1. PdSi in Pnma, free-standing 0.86 nm thick (010) film, 5 atomic layers, 300 K, current along [001]: RPBE on rescaled r2SCAN geometries (remark: not checked against measurements) conductance per unit width in the ballistic limit (Fermi energy shifted by -0.2 eV) 3.71 G₀/nm, conductance per unit width in the ballistic limit (Fermi energy shifted by -0.1 eV) 3.90 G₀/nm, conductance per unit width in the ballistic limit (Fermi energy shifted by +0.1 eV) 4.15 G₀/nm, conductance per unit width in the ballistic limit (Fermi energy shifted by +0.2 eV) 3.63 G₀/nm
2. Al2Sc in Fd-3m, free-standing 1.09 nm thick (111) film, 9 atomic layers, both faces Al-terminated and cut 1.64 Å above the next Sc layer, 300 K, current along [10-1]: PBEsol on rescaled r2SCAN geometries (remark: not checked against measurements) conductance per unit width in the ballistic limit (Fermi energy shifted by -0.2 eV) 8.56 G₀/nm, conductance per unit width in the ballistic limit (Fermi energy shifted by -0.1 eV) 7.73 G₀/nm, conductance per unit width in the ballistic limit (Fermi energy shifted by +0.1 eV) 6.51 G₀/nm, conductance per unit width in the ballistic limit (Fermi energy shifted by +0.2 eV) 4.94 G₀/nm
3. nickel monosilicide in Pnma, #62, free-standing (010) slab, 3 nm thick,, 18 atomic layers, with 3.5 N atoms/nm² adsorbed in an ordered layer on the top face, 300 K, current along [001]: r2SCAN (remark: not checked against measurements) conductance per unit width in the ballistic limit (Fermi energy shifted by -0.2 eV) 13.3 G₀/nm, conductance per unit width in the ballistic limit (Fermi energy shifted by -0.1 eV) 13.8 G₀/nm, conductance per unit width in the ballistic limit (Fermi energy shifted by +0.1 eV) 13.9 G₀/nm, conductance per unit width in the ballistic limit (Fermi energy shifted by +0.2 eV) 14.3 G₀/nm
4. Pt2Al3 in P-3m1, #164, free-standing (01-12) slab, 1.48 nm thick,, 21 atomic layers, 300 K, current along [01-1-1]: PBEsol + non-self-consistent spin-orbit coupling on rescaled r2SCAN geometries (remark: not checked against measurements) ballistic conductance per unit width 4.46 G₀/nm, ballistic conductance normalised to cross-sectional area 0.234 ×10¹⁵ S/m², Sharvin conductance per unit area relative to the bulk value 0.548, σ/σ_bulk (same constant τ) 0.224
5. palladium silicide in P-62m, #189, free-standing (10-10) slab, 1.68 nm thick,, 21 atomic layers, both faces Pd-terminated and cut 0.34 Å above the next Si layer, 300 K, current along [0001]: PBEsol + non-self-consistent spin-orbit coupling on rescaled r2SCAN geometries (remark: not checked against measurements) conductance per unit width in the ballistic limit (Fermi energy shifted by -0.2 eV) 8.58 G₀/nm, conductance per unit width in the ballistic limit (Fermi energy shifted by -0.1 eV) 7.11 G₀/nm, conductance per unit width in the ballistic limit (Fermi energy shifted by +0.1 eV) 7.22 G₀/nm, conductance per unit width in the ballistic limit (Fermi energy shifted by +0.2 eV) 7.43 G₀/nm
6. copper in Fm-3m, #225, free-standing (111) slab, 1.24 nm thick,, 6 atomic layers, with 9 Cl atoms/nm² adsorbed in an ordered layer on the top face, 300 K, current along [1-21]: r2SCAN (remark: not checked against measurements; the adsorbed atoms are so close that they probably repel and overlap) ballistic conductance per unit width 17.6 G₀/nm, ballistic conductance normalised to cross-sectional area 1.10 ×10¹⁵ S/m², Sharvin conductance per unit area relative to the bulk value 0.973, σ/σ_bulk (same constant τ) 0.843, ballistic conductance relative to the clean film along the same crystal direction 0.974
7. titanium in P6_3/mmc, #194, free-standing (0001) slab, 5.1 nm thick,, 22 atomic layers, 300 K, current along [11-20]: r2SCAN (remark: not checked against measurements; magnetic here, unlike the bulk, perhaps spuriously; functionals differ widely on its moments) ballistic conductance per unit width 38.6 G₀/nm, ballistic conductance normalised to cross-sectional area 0.587 ×10¹⁵ S/m², Sharvin conductance per unit area relative to the bulk value 0.958, σ/σ_bulk (same constant τ) 0.898, percentage of ballistic conductance from the spin channel that dominates transport 50 %
8. ditantalum nitride in P-3m1, #164, free-standing (10-10) slab, 0.44 nm thick,, 5 atomic layers, both faces Ta-terminated and cut 0.89 Å above the next Ta layer, 300 K, current along [0001]: PBEsol + non-self-consistent spin-orbit coupling on rescaled r2SCAN geometries (remark: not checked against measurements) ballistic conductance per unit width 5.09 G₀/nm, ballistic conductance normalised to cross-sectional area 0.893 ×10¹⁵ S/m², Sharvin conductance per unit area relative to the bulk value 1.04, σ/σ_bulk (same constant τ) 0.317
9. zirconium nitride in Fm-3m, #225, free-standing (100) slab, 2.29 nm thick,, 10 atomic layers, 300 K, current along [001]: PBEsol on rescaled r2SCAN geometries (remark: not checked against measurements) ballistic conductance per unit width 29.1 G₀/nm, ballistic conductance normalised to cross-sectional area 0.991 ×10¹⁵ S/m², Sharvin conductance per unit area relative to the bulk value 0.937, σ/σ_bulk (same constant τ) 0.843
10. tantalum disilicide in P6_222, #180, free-standing (0001) slab, 2.4 nm thick,, 11 atomic layers, 300 K, current along [11-20]: PBEsol + non-self-consistent spin-orbit coupling on rescaled r2SCAN geometries (remark: not checked against measurements) ballistic conductance per unit width 12.5 G₀/nm, ballistic conductance normalised to cross-sectional area 0.405 ×10¹⁵ S/m², Sharvin conductance per unit area relative to the bulk value 1.09, σ/σ_bulk (same constant τ) 0.765
11. cobalt in P6_3/mmc, #194, free-standing (11-20) slab, 1.84 nm thick,, 15 atomic layers, 300 K, current along [1-100]: r2SCAN on rescaled PBEsol geometries (remark: not checked against measurements; a lower magnetic state may have been missed) ballistic conductance per unit width 21.1 G₀/nm, ballistic conductance normalised to cross-sectional area 0.881 ×10¹⁵ S/m², Sharvin conductance per unit area relative to the bulk value 0.856, σ/σ_bulk (same constant τ) 0.813, ratio of majority-spin to total ballistic conductance 54 %
12. cobalt monosilicide in P2_13, #198, free-standing (100) slab, 1.1 nm thick,, 20 atomic layers, both faces Co/Si-terminated and cut 0.87 Å above the next Co/Si layer, with 5.2 Cl atoms/nm² adsorbed in an ordered layer on the top face, 300 K, current along the less conductive in-plane <100> axis: PBEsol + non-self-consistent spin-orbit coupling on rescaled r2SCAN geometries (remark: not checked against measurements; functionals differ widely on its moments) ballistic conductance per unit width 2.91 G₀/nm, ballistic conductance normalised to cross-sectional area 0.206 ×10¹⁵ S/m², Sharvin conductance per unit area relative to the bulk value 2.77, σ/σ_bulk (same constant τ) 1.84, ballistic conductance relative to the clean film along the same crystal direction 0.619
13. Nb in Im-3m, free-standing 3.99 nm thick (110) film, 17 atomic layers, 300 K, current along [001]: PBEsol on rescaled r2SCAN geometries (remark: not checked against measurements; a lower magnetic state may have been missed) conductance per unit width in the ballistic limit (Fermi energy shifted by -0.2 eV) 100 G₀/nm, conductance per unit width in the ballistic limit (Fermi energy shifted by -0.1 eV) 96.8 G₀/nm, conductance per unit width in the ballistic limit (Fermi energy shifted by +0.1 eV) 83.8 G₀/nm, conductance per unit width in the ballistic limit (Fermi energy shifted by +0.2 eV) 77.6 G₀/nm
14. molybdenum disilicide in I4/mmm, #139, free-standing (101) slab, 1.19 nm thick,, 12 atomic layers, both faces Si-terminated and cut 0.99 Å above the next Mo layer, with 7.4 Cl atoms/nm² adsorbed in an ordered layer on the top face, 300 K, current along [1-1-1]: r2SCAN (remark: not checked against measurements; the adsorbed atoms are so close that they probably repel and overlap) ballistic conductance per unit width 3.41 G₀/nm, ballistic conductance normalised to cross-sectional area 0.223 ×10¹⁵ S/m², Sharvin conductance per unit area relative to the bulk value 1.65, σ/σ_bulk (same constant τ) 0.928, ballistic conductance relative to the clean film along the same crystal direction 0.547
15. tantalum carbide in Fm-3m, #225, free-standing (110) slab, 0.47 nm thick,, 3 atomic layers, 300 K, current along [1-10]: r2SCAN (remark: not checked against measurements; magnetic here, unlike the bulk, perhaps spuriously) conductance per unit width in the ballistic limit (Fermi energy shifted by -0.2 eV) 6.34 G₀/nm, conductance per unit width in the ballistic limit (Fermi energy shifted by -0.1 eV) 6.16 G₀/nm, conductance per unit width in the ballistic limit (Fermi energy shifted by +0.1 eV) 5.09 G₀/nm, conductance per unit width in the ballistic limit (Fermi energy shifted by +0.2 eV) 5.09 G₀/nm
16. titanium disilicide in Fddd, #70, free-standing (111) slab, 0.87 nm thick,, with a the shortest axis and c the longest, 14 atomic layers, both faces Si-terminated and cut 0.28 Å above the next Si layer, with 4.4 N atoms/nm² adsorbed in an ordered layer on the top face, 300 K, current along [10-1]: r2SCAN (remark: not checked against measurements) conductance per unit width in the ballistic limit (Fermi energy shifted by -0.2 eV) 4.44 G₀/nm, conductance per unit width in the ballistic limit (Fermi energy shifted by -0.1 eV) 4.16 G₀/nm, conductance per unit width in the ballistic limit (Fermi energy shifted by +0.1 eV) 3.73 G₀/nm, conductance per unit width in the ballistic limit (Fermi energy shifted by +0.2 eV) 3.93 G₀/nm
17. OsSi in Pm-3m, free-standing 2.91 nm thick (110) film, 14 atomic layers, 300 K, current along [1-10]: r2SCAN (remark: not checked against measurements) ballistic conductance per unit width 14.6 G₀/nm, ballistic conductance normalised to cross-sectional area 0.389 ×10¹⁵ S/m², Sharvin conductance per unit area relative to the bulk value 0.851, σ/σ_bulk (same constant τ) 0.566
18. OsAl in Pm-3m, #221, free-standing (110) slab, 0.21 nm thick,, 1 atomic layer, 300 K, current along [1-10]: RPBE on rescaled r2SCAN geometries (remark: not checked against measurements; the relaxation wasn't fully converged) ballistic conductance per unit width 4.59 G₀/nm, ballistic conductance normalised to cross-sectional area 1.66 ×10¹⁵ S/m², Sharvin conductance per unit area relative to the bulk value 1.24, σ/σ_bulk (same constant τ) 1.52, ratio of majority-spin to total ballistic conductance 43 %
19. scandium trialuminide in Pm-3m, #221, free-standing (110) slab, 1.3 nm thick,, 9 atomic layers, both faces Al-terminated, with 4.2 F atoms/nm² adsorbed in an ordered layer on the top face, 300 K, current along [1-10]: RPBE on rescaled r2SCAN geometries (remark: not checked against measurements) ballistic conductance per unit width 7.63 G₀/nm, ballistic conductance normalised to cross-sectional area 0.449 ×10¹⁵ S/m², Sharvin conductance per unit area relative to the bulk value 0.799, σ/σ_bulk (same constant τ) 0.471, ballistic conductance relative to the clean film along the same crystal direction 1.05
20. Mo3Al in Pm-3n, free-standing 0.61 nm thick (110) film, 7 atomic layers, both faces Mo-terminated and cut 0.87 Å above the next Al layer, 300 K, current along [001]: PBEsol on rescaled r2SCAN geometries (remark: not checked against measurements; functionals differ widely on its moments) conductance per unit width in the ballistic limit (Fermi energy shifted by -0.2 eV) 5.60 G₀/nm, conductance per unit width in the ballistic limit (Fermi energy shifted by -0.1 eV) 6.39 G₀/nm, conductance per unit width in the ballistic limit (Fermi energy shifted by +0.1 eV) 8.50 G₀/nm, conductance per unit width in the ballistic limit (Fermi energy shifted by +0.2 eV) 7.24 G₀/nm
21. niobium arsenide in I4_1md, #109, free-standing (112) slab, 1.13 nm thick,, 10 atomic layers, unlike faces with the top one Nb-terminated, with 3.2 Cl atoms/nm² adsorbed in an ordered layer on the top face, 300 K, current along [11-1]: RPBE on rescaled r2SCAN geometries (remark: not checked against measurements; functionals differ widely on its moments; another spin state competes) conductance per unit width in the ballistic limit (Fermi energy shifted by -0.2 eV) 1.75 G₀/nm, conductance per unit width in the ballistic limit (Fermi energy shifted by -0.1 eV) 2.65 G₀/nm, conductance per unit width in the ballistic limit (Fermi energy shifted by +0.1 eV) 2.32 G₀/nm, conductance per unit width in the ballistic limit (Fermi energy shifted by +0.2 eV) 2.92 G₀/nm
22. nickel in Fm-3m, #225, free-standing (110) slab, 1.84 nm thick,, 15 atomic layers, 300 K, current along [1-10]: RPBE on rescaled PBEsol geometries (remark: not checked against measurements) conductance per unit width in the ballistic limit (Fermi energy shifted by -0.2 eV) 32.0 G₀/nm, conductance per unit width in the ballistic limit (Fermi energy shifted by -0.1 eV) 33.8 G₀/nm, conductance per unit width in the ballistic limit (Fermi energy shifted by +0.1 eV) 37.9 G₀/nm, conductance per unit width in the ballistic limit (Fermi energy shifted by +0.2 eV) 35.3 G₀/nm
23. tantalum phosphide in I4_1md, #109, free-standing (001) slab, 1.14 nm thick,, 8 atomic layers, unlike faces with the top one Ta-terminated, with 9 N atoms/nm² adsorbed in an ordered layer on the top face, 300 K, current along the less conductive in-plane <100> axis: PBEsol on rescaled r2SCAN geometries (remark: not checked against measurements) ballistic conductance per unit width 5.09 G₀/nm, ballistic conductance normalised to cross-sectional area 0.348 ×10¹⁵ S/m², Sharvin conductance per unit area relative to the bulk value 6.84, σ/σ_bulk (same constant τ) 4.84
24. rhenium in P6_3/mmc, #194, free-standing (10-11) slab, 1.05 nm thick,, 10 atomic layers, both faces Re-terminated and cut 0.35 Å above the next layer, 300 K, current along [11-2-3]: RPBE on rescaled r2SCAN geometries (remark: not checked against measurements) ballistic conductance per unit width 8.79 G₀/nm, ballistic conductance normalised to cross-sectional area 0.641 ×10¹⁵ S/m², Sharvin conductance per unit area relative to the bulk value 0.465, σ/σ_bulk (same constant τ) 0.202